Computed values

bare (100) face of TiN, bis(ethylcyclopentadienyl)ruthenium adsorbed on a full inhibitor layer of CF3C2H4SH (bound by CF3C2H4SH → C3H4SF3* + ½ H2; 5.6 per nm²), simulation cell cross-section 1.78 nm² / r2SCAN+rVV10 / shortest distance from the molecule's H to an inhibitor's F 2.54 Å / height of the precursor's Ru above the undisturbed layer's top heavy atom 3.6 Å / net Bader charge of the adsorbed molecule 0.30 e
W (110), bare, tetrakis(dimethylamido)hafnium adsorbed on a full inhibitor layer of CF3C2H4SH (bound by CF3C2H4SH → C3H4SF3* + ½ H2; 6.1 per nm²), simulation cell cross-section 1.48 nm² / r2SCAN+rVV10 / shortest distance from the molecule's H to an inhibitor's F 2.55 Å / height of the precursor's Hf above the undisturbed layer's top heavy atom 3.6 Å / net Bader charge of the adsorbed molecule 0.23 e